First-principles data

O-deficient site (V_O) with added N close to the a-Al$_{2}$O$_{3}$/a-InGa$_{3}$Zn$_{2}$O$_{8}$ interface, depth in a-Al$_{2}$O$_{3}$ = 0.7 Å, relative to interface 1 by r2SCAN (remark: one site in one model; the glass itself may hold the carrier; includes a wider rearrangement of the stack; the same calculation in HSE06 missed its lab check) => (+1/0) charge transition level above the a-InGa$_{3}$Zn$_{2}$O$_{8}$ VBM 0.94 eV
an O vacancy near the interface of amorphous HfO2 on amorphous InGa3Zn2O8, 4.1 Å into the amorphous InGa3Zn2O8 from interface 1, at a site bonded to 1 Ga + 2 In by TASK (remark: one site in one model; a metastable level in HSE06; the glass itself may hold the carrier; the same calculation in HSE06 missed its lab check) => (+1/0) charge transition level above the a-InGa$_{3}$Zn$_{2}$O$_{8}$ VBM 1.87 eV